Q: What does r²SCAN give for Y$_{3}$Ir in No. 62?
A: The total magnetic moment per atom is 0.00 μ_B/atom.

Q: What does GGA-PBEsol give for Sr3Hg2 in P4/mbm (wavelength: 555, thickness: 10)?
A: The a* (+ red, − green) is -2, the colour coordinate b* is 1, the CIELAB chroma C*$_{ab}$ is 2, the solar absorptivity of a planar surface is 29 %, the visible light transmittance of a film 10 nm thick is 46 % and the width of the spectral range with hyperbolic behavior is 0.00 eV.

Q: What does r²SCAN give for Sc2MnNi3 in P63/mmc?
A: The K$_{0}$ is 129 GPa.

Task: estimate the r²SCAN result for Mg$_{2}$Sn$_{2}$AsP$_{3}$ in No. 5.
Answer: rigidity modulus 28 GPa and Young's modulus 73 GPa

Q: What does r²SCAN give for Cu$_{4}$AuAl in No. 12?
A: The K$_{0}$ is 155 GPa.

Task: estimate the r2SCAN+rVV10 result for CsLiZnO2 in I-4m2.
Answer: κ$_{L}$ along the highest-κ direction at 300 K (r2SCAN, BTE) 7.99 W/(m K) and phonon thermal conductivity at 50 nm grain size normalized to the bulk value (r2SCAN with dispersion, 300 K) 71 %

Q: What does PBEsol, from the optical spectrum give for MgHf$_{3}$N$_{4}$ in No. 221 (wavelength: 633, thickness: 10)?
A: The ω$_{p}$,intra is 6.64 eV.

Task: estimate the r2SCAN+rVV10 result for a (0001)-oriented surface of barium arsenate in No. 166.
Answer: ionisation energy 4.89 eV